DFT results

r2SCAN meta-GGA gives substitutional Si on the Al site at the Al3Sc(111)/Ti(0001) coincidence interface (most stable site, one solute atom per 0.87 nm², matched at 1:4 surface cells, rotated by 0°, Ti strained by -1.6% and -1.6%) (remark: an idealized interface, with no sites tried inside the Ti; a lower structure may exist; a lower, rearranged form isn't counted) a shortest Si-Ti distance from the solute of 2.69 Å, a shortest Si-Al distance from the solute of 2.71 Å, a shortest Si-Sc distance from the solute of 2.83 Å and a Voronoi volume of the Si solute of 16.6 Å³.